According to r²SCAN, Pt4I5Br3 (P1) has an average high-frequency dielectric constant of 6.937 and a long-wavelength refractive index n∞ averaged over polarisation directions of 2.634.
According to PBEsol, SrAgSn3 (I4mm) has an average DOS within approximately ±0.2 eV of the Fermi level of 0.301 states/eV per atom.
At the PBEsol level, Ti6PdPt (Pm-3) shows an average DOS within approximately ±0.4 eV of the Fermi level of 1.264 states/eV per atom, a GH of 55.00 GPa, a Hill-averaged Young's modulus of 148.1 GPa, an ω_max(Γ) of the simulation cell of 300.3 cm⁻¹, an excess enthalpy over a mechanical mixture of Pm-3n Ti3Pt and Pm-3n Ti3Pd of 1.956 meV per atom and a Voigt-Reuss-Hill Poisson ratio ν_VRH of 0.346.
At the vdW-DF3-opt2 level, SnGeSi (P-3m1) (+3.6% shear strain between [11-20] and [1-100]) shows a computed energy gap of 0.00 eV.